First-principles data

* δ-WN: WC density of states within about 0.2 eV of the Fermi level 0.478 states/eV per atom, mean Fermi velocity 7.483 10⁵ m/s
* Hg<sub>2</sub>STe (R3m): DFT-LDA volume 28.8 Å³ per atom